ordered Mg0.25Zn0.75Se in I-42m, at 300 K by DFT-r2SCAN => cubic-to-harmonic force ratio in percent at classical thermal displacements 22, percentage share of four-phonon interactions in the scattering of heat-conducting phonons 15, percent of lattice heat conduction due to interband phonon tunneling 1